Calculated properties

| crystal | space group | system | functional | result |
|---|---|---|---|---|
| NiSi2 | Fm-3m | Fe migration by the vacancy mechanism, on Ni's site, paired with a vacancy of Ni | r²SCAN | QTAIM (Bader) net atomic charge of Fe at the saddle point -0.18 e; transition-state iron magnetic moment 1.76 Bohr magnetons; defect relaxation volume in the saddle-point configuration 4.9 Å^3; minimum Fe-Si distance at the transition state 2.17 Å; minimum Fe-Ni distance at the transition state 2.53 Å |
| TaB2 (tantalum diboride) | P6/mmm | iron diffusion by exchange with a vacancy, Ta-site substitutional–vacancy pair, vacancy also on the Ta site | r²SCAN | QTAIM (Bader) net atomic charge of Fe at the saddle point 0.30 e; transition-state iron magnetic moment 1.45 Bohr magnetons; defect relaxation volume in the saddle-point configuration 0.5 Å^3; minimum Fe-B distance at the transition state 2.05 Å; minimum Fe-Ta distance at the transition state 2.53 Å |